formula, system, functional, lowest Wiberg bond order from Cd to the ligand's carboxyl O, highest Wiberg bond order from Cd to the ligand's carboxyl O, Wiberg bond order from Cd to hydroxide, Wiberg bond order from Cd to water
[Cd(C₂O₄)(OH)(H₂O)₂]− in water, "distorted trigonal bipyramidal, singlet, ligand bound by 2 carboxyl O; ligand, in any protonation state: oxalate", ωB97M-V/SMD//B3LYP-D4 with no outer waters, 0.11, 0.13, 0.27, 0.08